[HSE06-D3(BJ)//r2SCAN+rVV10 with a ωB97M-V cluster correction] Ge(111):H (1 H per top Ge), etch step (*Ge)SiI3 + HCl(g) → *GeH + SiI3Cl(g) (HCl breaking the last Si-Ge back bond), computational cell spanning 1.25 nm² in the surface plane (remark: r2SCAN+rVV10 missed its lab check on barriers): energy barrier from the adsorbed reactants to the transition state = 2.38 eV, transition-state energy relative to the separated reactants = 2.15 eV, reverse activation energy relative to the adsorbed products = 2.62 eV, overall energy barrier (largest increase from any state to a subsequent one, including desorption) = 2.38 eV
[r2SCAN+rVV10] low-cristobalite SiO2(101) carrying 4.9 single (Q³) SiOH groups per 100 Å², reaction O-AlH2(NMe3)* + H2O → O-AlH(OH)(NMe3)* + H2 (co-reactant's ligand exchange; following O-H* + AlH3(NMe3) → O-AlH2(NMe3)* + H2; the grafted Al is bonded to one O of the surface), calculated in a cell of 1.63 square nanometers (remark: this method missed its lab check on barriers; a higher saddle may lie on the way): E_a (from the adsorbed state) = 0.45 eV, transition-state energy relative to the separated reactants = -0.34 eV, reverse activation energy relative to the adsorbed products = 1.32 eV
[HSE06-D3(BJ)//r2SCAN+rVV10] otherwise uncovered (10-10) surface of InN, reaction H* + H* → H2(g) (recombinative desorption) at two bonded surface atoms (In-H and N-H), cell cross-section 1.61 nm² parallel to the surface (remark: r2SCAN+rVV10 missed its lab check on barriers): E_act = 2.53 eV, reverse activation energy from the adsorbed products = 0.59 eV
[RPBE//r2SCAN+rVV10] F-passivated Si(111), reaction H(g) + F* → HF(g) (abstraction by a radical) at a surface Si atom, cell cross-section 1.15 nm² parallel to the surface (remark: r2SCAN+rVV10 missed its lab check on barriers): activation barrier from the adsorbed state = 0.72 eV, transition-state energy relative to the separated reactants = 0.78 eV, reverse activation energy from the adsorbed products = 1.29 eV, overall energy barrier including desorption (largest rise from any state to a later one) = 0.78 eV